Simulation summary

Calculations on In substituting for Zn (site 1 of 2) in Zn2SnGeN4 (I-4) (1 in 8) with hybrid DFT (HSE06) (remark: doubtful: it includes the strain energy of another functional's geometry) yield a substitution energy of 1.76 eV.

Calculations on an aluminum atom occupying a gallium lattice site (Al(Ga)) (site 4 of 6) in Ga6Te3SeS2 (#8) (1 in 18) with rVV10 yield a substitution energy of -0.15 eV.

Calculations on a cobalt atom occupying a vanadium lattice site (Co(V)) (site 1 of 3) in TiV3O6 (#160) (1 in 9) with DFT-PBEsol (remark: doubtful) yield a substitution energy of 3.20 eV.

Calculations on a rhodium atom occupying a gallium lattice site (Rh(Ga)) (site 1 of 2) in ε-gallium monoselenide (1 in 16) with r2SCAN+D3(BJ)-ATM (remark: doubtful) yield a substitution energy of 2.07 eV.

With DFT (LDA), we obtain for an aluminum atom occupying a zinc lattice site (Al(Zn)) in K2NaZnF6 (#87) (1 in 4) (remark: doubtful: it includes the strain energy of another functional's geometry) a substitution energy of -8.19 eV.

Calculations on an antimony atom occupying an aluminum lattice site (Sb(Al)) in rhombohedral BiAlO3 (#161) (1 in 8) with DFT (LDA) (remark: doubtful: it includes the strain energy of another functional's geometry) yield a substitution energy of 7.50 eV.

With N12, we obtain for Hf substituting for Sc in Sc2CrSbO8 (Cmmm) (1 in 8) (remark: doubtful: it includes the strain energy of another functional's geometry) a substitution energy of -1.87 eV.

With DFT (r2SCAN), we obtain for a substitutional cerium impurity (Ce(W)) in wolfram (#229) (1 in 32) a substitution energy of 2.91 eV.

With r2SCAN+rVV10, we obtain for a selenium atom occupying an arsenic lattice site (Se(As)) in Ga6N2P3As (#156) (1 in 4) (remark: doubtful) a substitution energy of 0.02 eV.

With DFT (r2SCAN), we obtain for a cadmium atom occupying a gallium lattice site (Cd(Ga)) (site 2 of 2) in In2Ga3AlAs6 (#115) (1 in 6) a substitution energy of 1.10 eV.

Calculations on a phosphorus atom occupying a sulfur lattice site (P(S)) (site 1 of 2) in Cd5S3Se2 (#71) (1 in 9) with PET-OMAD-S (machine-learned potential) yield a substitution energy of 1.89 eV.

With hybrid DFT (HSE06), we obtain for an iridium atom occupying a vanadium lattice site (Ir(V)) in A15 V3Sn (1 in 24) a substitution energy of -1.38 eV.

With DFT (r2SCAN), we obtain for a europium atom occupying a strontium lattice site (Eu(Sr)) in SrZn2Al6 (#123) (1 in 4) (remark: doubtful: it includes the strain energy of another functional's geometry) a substitution energy of -0.39 eV.

With HSE06+D3(BJ), we obtain for a magnesium atom occupying a silicon lattice site (Mg(Si)) in orthorhombic silicon(IV) sulfide (#72) (1 in 12) (remark: doubtful: it includes the strain energy of another functional's geometry) a substitution energy of 2.55 eV.

With SG4, we obtain for a lead atom occupying an aluminum lattice site (Pb(Al)) (site 1 of 3) in WAl5 (#182) (1 in 40) (remark: doubtful: it includes the strain energy of another functional's geometry) a substitution energy of 2.39 eV.

With hybrid DFT (HSE06), we obtain for a sodium atom occupying a tungsten lattice site (Na(W)) in MoPt2-type WPt2 (1 in 9) a substitution energy of 1.59 eV.

Calculations on a chlorine atom occupying an iodine lattice site (Cl(I)) in TlBr2I (#194) (1 in 8) with DFT (LDA) yield a substitution energy of 0.08 eV.

Calculations on a cadmium atom occupying an antimony lattice site (Cd(Sb)) (3-fold site) in stibnite diantimony trisulfide (#62) (1 in 16) with r2SCAN+D3(BJ) yield a substitution energy of 0.34 eV.

Calculations on Mo substituting for W in Rb3NaW2O8 (P-3m1) (1 in 6) with DFT-PBEsol (remark: doubtful: two programs disagree under PBEsol) yield a substitution energy of 0.54 eV.

With OFR2, we obtain for a titanium atom occupying a zirconium lattice site (Ti(Zr)) in ZrNi3Ge2 (#194) (1 in 6) (remark: doubtful: it includes the strain energy of another functional's geometry) a substitution energy of 0.93 eV.

Calculations on Sb substituting for As in Y2ScAs2 (P4/mbm) (1 in 12) with DFT (r2SCAN) yield a substitution energy of 0.98 eV.

Calculations on a phosphorus atom occupying a selenium lattice site (P(Se)) (site 2 of 2) in Cd2Zn2SSe3 (#38) (1 in 12) with r2SCAN+D3(BJ) (remark: doubtful: it includes the strain energy of another functional's geometry) yield a substitution energy of 2.23 eV.

With r2SCAN+D3(BJ)-ATM, we obtain for Mg substituting for Ru (site 1 of 3) in Ru2Ge3 (P-4c2) (1 in 16) (remark: doubtful: it includes the strain energy of another functional's geometry) a substitution energy of 2.81 eV.

Calculations on a silicon atom occupying an antimony lattice site (Si(Sb)) in CoNi2Sb (#123) (1 in 8) with DFT-PBEsol yield a substitution energy of -1.11 eV.